Calculated properties

At the r2SCAN+rVV10 level, orthorhombic SrCaMgAsP in Cmc2_1 (evaluated at temperature T = 300 K) shows a wavenumber below which vibrational modes carry 50% of the heat current of 49 1/cm and a wavenumber below which vibrational modes carry 90% of the heat current of 145 1/cm.
According to r2SCAN+rVV10, tetragonal BeSiSb2 in I-42d (evaluated at temperature T = 600 K) has a wavenumber below which vibrational modes carry 50% of the heat current of 63 1/cm and a wavenumber below which vibrational modes carry 90% of the heat current of 109 1/cm.
At the r²SCAN level, cubic Y3Sc2Al3O12 in Ia-3d (evaluated at temperature T = 300 K) shows a wavenumber below which vibrational modes carry 50% of the heat current of 60 1/cm and a wavenumber below which vibrational modes carry 90% of the heat current of 180 1/cm.
At the r²SCAN level, tetragonal Si3C in P-4m2 (evaluated at temperature T = 600 K) shows a wavenumber below which vibrational modes carry 50% of the heat current of 141 1/cm and a wavenumber below which vibrational modes carry 90% of the heat current of 237 1/cm.
According to r²SCAN, CaAlSiO4(OH) in P212121 (at 300 K) has a wavenumber below which vibrational modes carry 50% of the heat current of 101 1/cm and a wavenumber below which vibrational modes carry 90% of the heat current of 225 1/cm.
At the r²SCAN level, orthorhombic BaSr2O3 in Immm (evaluated at temperature T = 300 K) shows a wavenumber below which vibrational modes carry 50% of the heat current of 48 1/cm and a wavenumber below which vibrational modes carry 90% of the heat current of 184 1/cm.
At the r2SCAN+rVV10 level, PtSe2 in R-3m (at 600 K) shows a wavenumber below which vibrational modes carry 50% of the heat current of 72 1/cm and a wavenumber below which vibrational modes carry 90% of the heat current of 124 1/cm.
At the r²SCAN level, tetragonal Sc2P3N7 in P-42_1m (evaluated at temperature T = 600 K) shows a wavenumber below which vibrational modes carry 50% of the heat current of 92 1/cm and a wavenumber below which vibrational modes carry 90% of the heat current of 464 1/cm.
At the r²SCAN level, CaSO4 in P6422 (at 300 K) shows a wavenumber below which vibrational modes carry 50% of the heat current of 62 1/cm and a wavenumber below which vibrational modes carry 90% of the heat current of 179 1/cm.
According to r²SCAN, FeB2 in Pnma (at 600 K) has a wavenumber below which vibrational modes carry 50% of the heat current of 173 1/cm and a wavenumber below which vibrational modes carry 90% of the heat current of 327 1/cm.
At the r²SCAN level, layered Li2Ti3O7 (evaluated at temperature T = 300 K) shows a wavenumber below which vibrational modes carry 50% of the heat current of 74 1/cm and a wavenumber below which vibrational modes carry 90% of the heat current of 292 1/cm.
At the r²SCAN level, half-Heusler ScNiSb (evaluated at temperature T = 600 K) shows a wavenumber below which vibrational modes carry 50% of the heat current of 91 1/cm and a wavenumber below which vibrational modes carry 90% of the heat current of 136 1/cm.
At the r²SCAN level, tetragonal ZrS in P4/nmm (evaluated at temperature T = 300 K) shows a wavenumber below which vibrational modes carry 50% of the heat current of 91 1/cm and a wavenumber below which vibrational modes carry 90% of the heat current of 169 1/cm.
According to r2SCAN+rVV10, orthorhombic SbSeI in Pnma (evaluated at temperature T = 300 K) has a wavenumber below which vibrational modes carry 50% of the heat current of 34 1/cm and a wavenumber below which vibrational modes carry 90% of the heat current of 94 1/cm.
According to r2SCAN+rVV10, monoclinic Sc4Te5S in C2/m (evaluated at temperature T = 300 K) has a wavenumber below which vibrational modes carry 50% of the heat current of 39 1/cm and a wavenumber below which vibrational modes carry 90% of the heat current of 83 1/cm.
At the r²SCAN level, rhombohedral DyAl3(BO3)4 in R32 (evaluated at temperature T = 600 K) shows a wavenumber below which vibrational modes carry 50% of the heat current of 126 1/cm and a wavenumber below which vibrational modes carry 90% of the heat current of 347 1/cm.